Calculated properties

With B2GP-PLYP-D3(BJ)//ωB97X-D3(BJ), we obtain for the gas-phase dissociative ionization e⁻ + HfEt(NMe2)3 → Hf(NMe2)3⁺ + C2H5 + 2 e⁻ (remark: not checked against measurements) a thermochemical threshold energy at 0 K of 8.39 eV.
With CCSD(T)//ωB97X-D3(BJ), we obtain for electron-impact cracking of CFCl gas to CCl⁺ + F + 2e⁻ a thermochemical threshold energy at 0 K of 13.70 eV.
With ωB97M-V//ωB97X-D3(BJ), we obtain for TiS(g) + e⁻ → Ti(g) + S⁻(g) (remark: not checked against measurements; a ground state's spin is unsure) a thermochemical threshold energy at 0 K of 2.25 eV.
Calculations on the gas-phase dissociative ionization e⁻ + Mo(EtCp)2H2 → Mo(EtCp)H2⁺ (rearranged) + EtCp + 2 e⁻ with PBE0-D3(BJ)//ωB97X-D3(BJ) (remark: not checked against measurements) yield a thermochemical threshold energy at 0 K of 11.24 eV.